With DD-PBE0 on HSE06 geometries, we obtain for the point defect Mg_{Si} in Si (charge -1, spin 1/2, about C3v symmetry) a N↑ − N↓ summed over all Mg atoms of 0.10 electrons and a N↑ − N↓ summed over all Si atoms of 0.90 electrons.